Simulation summary

formula, space group, case, functional, specific capacity Q at full Li insertion [mAh/g]
K2UO4, I4/mmm, -, DFT-r2SCAN, 69
Lu₂Mo₄O₁₅, P2₁/c, -, r2SCAN+U, 54
KV₄O₉, Pc, -, derived from the filling of voids (a learned potential's choice of filling), 68
NiAsO3, P-31m, element: Li, derived from the filling of voids (a learned potential's choice of filling), 142
BaV₃O₈, P2₁/m, -, r2SCAN+U, 63
Al₂MoO₆, P4₂/mnm, -, r2SCAN+U, 206
SrBiVO₅, P1̄, -, r2SCAN+U, 62
V₇O₁₃, P1̄, -, r2SCAN+U, 24
Bi2NiO6, P42/mnm, -, r2SCAN+U, 91
calcite-type vanadium(III) borate, R3̄c, -, r2SCAN+U, 230